r2SCAN meta-GGA run on hcp Ru(0001) with 4.0 Cl atoms per nm², deposited at random and annealed, mean of 2 samples, 101 Å² surface cell (remark: not checked against measurements; the samples are probably one ordered structure) finished: fraction of reflected electrons with conserved in-plane wavevector = 0.67, interband share of electron reflection = 0.31